DFT results

Calculations on interstitial H near the interface of SiO$_2$ on Si$_{0.75}$Ge$_{0.25}$(001) strained to Si (0.9 Å into the Si0.75Ge0.25 from interface 2, bonded to 2 Si at charge +1, bonded to 1 Si at charge -1) with HSE06 (remark: one site in one model; shallow levels aren't counted) yield a most stable defect charge state with the Fermi energy at the valence-band maximum of Si$_{0.75}$Ge$_{0.25}$ of 1 e and a q(E$_F$ = E$_{CBM}$), Si$_{0.75}$Ge$_{0.25}$ of -1 e.
Calculations on a Si vacancy with added H near the interface of HfO2/SiO2 on Si0.75Ge0.25(001) strained to Si (3.1 Å into the Si0.75Ge0.25 from interface 1, the upper (001) face of Si0.75Ge0.25 against SiO2) with r2SCAN (remark: one site in one model; shallow levels aren't counted; a charge that is stable in HSE06 wasn't tried in r2SCAN) yield a most stable defect charge state with the Fermi energy at the valence-band maximum of Si$_{0.75}$Ge$_{0.25}$ of 0.00 e and a q(E$_F$ = E$_{CBM}$), Si$_{0.75}$Ge$_{0.25}$ of -1 e.
Calculations on interstitial H near the Si$_{0.75}$Ge$_{0.25}$/Si(001) heterointerface, Si$_{0.75}$Ge$_{0.25}$ coherent with the Si substrate (4.1 Å into the Si0.75Ge0.25 from interface 1, bonded to 1 Ge + 1 Si at charge +1, bonded to 1 Si at charge -1) with HSE06 (remark: one site in one model; shallow levels aren't counted) yield a most stable defect charge state with the Fermi energy at the valence-band maximum of Si$_{0.75}$Ge$_{0.25}$ of 1 e and a q(E$_F$ = E$_{CBM}$), Si$_{0.75}$Ge$_{0.25}$ of -1 e.